Simulation summary

## melt-quenched amorphous Si₀.₉₃Zr₀.₀₇O₀.₁₈₁N₁.₂₁₃
r2SCAN+rVV10 results
remark: a learned potential made the glass; this method failed its lab check; its conductivities tend to be low
harmonic Allen-Feldman heat conductivity at room temperature: 1.26 W m-1 K-1
thermal diffusivity at room temperature: 0.619 mm²/s

## melt-quenched amorphous As₃₄Ge₁₅Se₅₁
r2SCAN+rVV10 results
remark: a learned potential made the glass
mean Born effective charge of arsenic: 0.89 e
mean Born effective charge of germanium: 2.35 e
mean Born effective charge of selenium: -1.29 e